With PBEsol, we obtain for the Co-Ir-Pt compound CoIr3Pt8 (space group C2/m, monoclinic) an energy of formation of 0.05 eV per atom. Calculations on the Ti-Cu-Al compound TiCuAl2 (space group R3m, rhombohedral) with PBEsol yield a volume of 14.7 Å³ per atom. Calculations on ZrTi2S5Se (space group Cm) with r²SCAN+rVV10 yield a theoretical smallest direct gap of 0.332 eV. Calculations on wurtzite CdSe (space group P63mc) (+2% biaxial strain in the (10-10) plane, other dimensions held) with PBEsol (remark: without LO-TO splitting) yield a top optical phonon of 171 cm⁻¹. With HSE06, we obtain for MgZr3Cu2NiAl2 (space group Amm2, orthorhombic) an energy of formation of -0.40 eV per atom. With r2SCAN, we obtain for the Mg-Pd-In compound Mg5PdIn (space group P4/mmm, tetragonal) a lattice constant a of 4.546 Å, a lattice constant c of 7.127 Å, a density of 3.864 g/cm³ and a mean distance to the nearest neighbour of 2.816 Å. With HSE06, we obtain for the Nb-Ga-Al compound Nb2GaAl3 (space group R-3m, rhombohedral) (at a pressure of 3 GPa) a theoretical band gap of 0.00 eV. With N12-SX, we obtain for the Cu-Ti compound Cu3Ti (space group Fm-3m, cubic) a theoretical band gap of 0.00 eV. With r2SCAN, we obtain for the Ta-Pt compound TaPt2 (space group I4/mmm, tetragonal) (remark: without LO-TO splitting) a top optical phonon of 179 cm⁻¹. Calculations on the zinc hafnium nitride ZnHfN2 (space group I41/amd, tetragonal) with PBEsol (remark: without LO-TO splitting) yield a top optical phonon of 577 cm⁻¹. With SevenNet-l3i5 (machine-learned potential), we obtain for the barium niobium oxide Ba2Nb2O7 (space group C2/m, monoclinic) a bulk modulus of 51 GPa. With SCAN+rVV10, we obtain for GeSiCSn (space group P3m1, trigonal) a volume of 18.3 Å³ per atom. With LAK, we obtain for the lutetium zirconium nitride LuZr3N4 (space group Pm-3m, cubic) an energy of formation of -1.86 eV per atom. Calculations on Hf2TiSe3Te3 (space group P3m1, trigonal) (at a pressure of 0.5 GPa) with rVV10 yield a density of states within about 0.2 eV of the Fermi level of 0.306 states/eV per atom. With r2SCAN, we obtain for HfTiCu (space group I4mm) a volume of 16.9 Å³ per atom. Calculations on Sn4SeTe3 (space group R-3m) with r2SCAN yield a volume of 31.0 Å³ per atom. With PBEsol, we obtain for La3O4Cl (space group P4/mmm, tetragonal) a volume of 18.9 Å³ per atom. With SevenNet-0 (machine-learned potential), we obtain for Ga4NP2As (space group Cm) (+2.4% biaxial strain in the (001) plane, other dimensions held) (remark: without LO-TO splitting) a top optical phonon of 365 cm⁻¹. With PET-MAD-S 1.6 (machine-learned potential), we obtain for the cesium potassium lithium selenide CsKLi2Se2 (space group P4mm, tetragonal) a shear modulus (Hill average) of 11.45 GPa, a Young's modulus (Hill average) of 28.18 GPa, an elastic constant C11 of 43.86 GPa, an elastic constant C12 of 6.50 GPa, an elastic constant C13 of 11.79 GPa and an elastic constant C33 of 18.72 GPa. Calculations on the Ta-Mo-W compound TaMoW2 (space group Fm-3m, cubic) with optB88-vdW yield an energy of formation of -0.08 eV per atom. With HSE06, we obtain for Au2Al2SSe3 (space group C2) a lowest optical phonon at the zone centre (negative if imaginary) of 37.61 cm⁻¹. Calculations on the barium lanthanum zirconium oxide BaLa2ZrO6 (space group R3, rhombohedral) with PBEsol yield an energy of formation of -3.31 eV per atom. Calculations on the lithium titanium selenide Li2TiSe3 (space group Imm2, orthorhombic) with mTASK (remark: doubtful) yield a mean electron mass of 2.10 electron masses. With vdW-DF3-opt2, we obtain for Ag3Zn (space group I4/mmm) a volume of 16.5 Å³ per atom.